Simulation summary

Task: estimate the DFT (r2SCAN) result for a substitutional Cd impurity at the In site (Cd_In) in ordered In0.5Al0.5P [P-4m2, No. 115].
Answer: Bader charge of the Cd atom (defect charge 0) 0.61 e and Bader charge of the Cd atom (defect charge -1) 0.61 e